- ScAl₃ (Pm3̄m), freestanding (111) thin film (t = 1.18 nm), 5 layers of atoms, upper face decorated with ordered fluorine adatoms at an areal density of 3.5 nm⁻²: PBEsol on rescaled r²SCAN geometries electronic density of states D(EF) per atom of the conducting material 0.457 states/(eV atom)